First-principles data

Calculations on the bimolecular gas-phase exchange Ga(C₂H₅)(CH₃)₂ + Al(CH₃)₃ → Ga(CH₃)₃ + Al(C₂H₅)(CH₃)₂ with collision-limit rate theory on CCSD(T)//ωB97X-D3(BJ) (remark: not checked against measurements; no saddle was found, and the real rate may be far lower) yield a log10 of an upper bound on the rate constant in cm³ molecule⁻¹ s⁻¹ (100 °C, high-pressure limit) of -10.3, a log10 of an upper bound on the rate constant in cm³ molecule⁻¹ s⁻¹ (200 °C, high-pressure limit) of -10.1, a log10 of an upper bound on the rate constant in cm³ molecule⁻¹ s⁻¹ (300 °C, high-pressure limit) of -10.0 and a log10 of an upper bound on the rate constant in cm³ molecule⁻¹ s⁻¹ (400 °C, high-pressure limit) of -9.9. Calculations on the reaction of Ta(CH₃O)₂F₃ with CH₃OH to form Ta(CH₃O)₃F₂ and HF in the gas phase with collision-limit rate theory on CCSD(T)//ωB97X-D3(BJ) (remark: the same calculation in ωB97M-V missed its lab check on rates; no saddle was found, and the real rate may be far lower) yield a log10 of an upper bound on the rate constant in cm³ molecule⁻¹ s⁻¹ (100 °C, high-pressure limit) of -13.4, a log10 of an upper bound on the rate constant in cm³ molecule⁻¹ s⁻¹ (200 °C, high-pressure limit) of -12.8, a log10 of an upper bound on the rate constant in cm³ molecule⁻¹ s⁻¹ (300 °C, high-pressure limit) of -12.4 and a log10 of an upper bound on the rate constant in cm³ molecule⁻¹ s⁻¹ (400 °C, high-pressure limit) of -12.1. With collision-limit rate theory on PW6B95-D3(BJ)//ωB97X-D3(BJ), we obtain for the bimolecular gas-phase exchange ScH₂Br + AlH₃ → ScH₃ + AlH₂Br (remark: not checked against measurements; no saddle was found, and the real rate may be far lower; the pair may be trapped as a complex) a log10 of an upper bound on the rate constant in cm³ molecule⁻¹ s⁻¹ (100 °C, high-pressure limit) of -19.5, a log10 of an upper bound on the rate constant in cm³ molecule⁻¹ s⁻¹ (200 °C, high-pressure limit) of -17.4, a log10 of an upper bound on the rate constant in cm³ molecule⁻¹ s⁻¹ (300 °C, high-pressure limit) of -15.9 and a log10 of an upper bound on the rate constant in cm³ molecule⁻¹ s⁻¹ (400 °C, high-pressure limit) of -14.9. With collision theory for hard spheres 5 Å across, we obtain for the gas-phase abstraction Pt(MeCp)(CH3)3 + F → Pt(cyclo[C(CH2)CHCHCHCH])(CH3)3 + HF (remark: not checked against measurements; no saddle was found, and the real rate may be far lower) a log10 of an upper bound on the rate constant in cm³ molecule⁻¹ s⁻¹ (100 °C, high-pressure limit) of -9.3, a log10 of an upper bound on the rate constant in cm³ molecule⁻¹ s⁻¹ (200 °C, high-pressure limit) of -9.2, a log10 of an upper bound on the rate constant in cm³ molecule⁻¹ s⁻¹ (300 °C, high-pressure limit) of -9.2 and a log10 of an upper bound on the rate constant in cm³ molecule⁻¹ s⁻¹ (400 °C, high-pressure limit) of -9.2.